Computed values

Formula, Space group, Functional, Result
NpCl5, I4/m, r2SCAN+rVV10, Np 6d orbital occupancy per atom 2.4; Np 5f orbital occupancy per atom 3.8; Np 5f-band center vs. VBM (occupied states) -1.05 eV; Cl 3p orbital occupancy per atom 5.2; Cl 3p-band center vs. VBM (occupied states) -1.88 eV
C17H13BrClNO, P-1, r2SCAN+rVV10, N 2p orbital occupancy per atom 4.0; N 2p-band center vs. VBM (occupied states) -5.35 eV; Br 4p orbital occupancy per atom 5.0; Br 4p-band center vs. VBM (occupied states) -3.01 eV; Cl 3p orbital occupancy per atom 5.0; Cl 3p-band center vs. VBM (occupied states) -4.07 eV
CrB-type LaGa, -, r2SCAN, net spin moment 0.0 μB/atom
CsGeI3, R3m, r2SCAN+rVV10, m*_DOS (electrons) 0.35 m0; conduction band effective density of states Nc at 300 K 5.1e+18 cm^-3; energy difference between the first and second conduction bands 0.22 eV; hole effective mass mp* 0.13 m0; valence band DOS mass 0.12 m0; NV (300 K) 1.1e+18 cm^-3
SrLa2Mg, Immm, r2SCAN, real part of the dielectric function at 633 nm -11; dielectric loss factor ε″ at 633 nm wavelength 17
TlSr2AtO6, R3, r2SCAN shifted to the HSE06 gap+SOC, long-wavelength index of refraction 2.50; clamped-ion dielectric permittivity ε(∞) 6.24; refractive index n (λ = 589 nm) 3.15; long-wavelength refractive-index anisotropy 0.046; birefringence Δn at 589 nm 0.099; direct-transition absorption onset at α = 1 × 10⁴ cm⁻¹ 2.29 eV
BiCdSe2Br, C2/m, r2SCAN+rVV10, electron effective mass m* 0.31 m0
La2MgCu4Al3, P-4m2, r2SCAN, C_abs/V of a small sphere in water (400–700 nm) 24 μm²/μm³; C_abs/V of a small sphere in water (700–1350 nm) 5.4 μm²/μm³
Ca2Si3, Cmcm, r2SCAN, interband ε2 at 3 eV 12; interband ε2 at 5 eV 7.1
ordered Hf0.5Zr0.5S2, C2/m, r2SCAN+rVV10, C11 31.9 GPa; C12 9.7 GPa; C13 14.0 GPa; C22 144 GPa; C23 28.4 GPa; C33 136 GPa
SrIrN, P42/mmc, r2SCAN, shear modulus of elasticity 57.5 GPa; Young's modulus of elasticity 149 GPa; ν 0.29; ρ 8.76 g cm⁻³; bulk modulus 105 GPa; A^U 3.4
Rb2TlInO4, P2/m, r2SCAN, electron effective mass m* 0.32 m0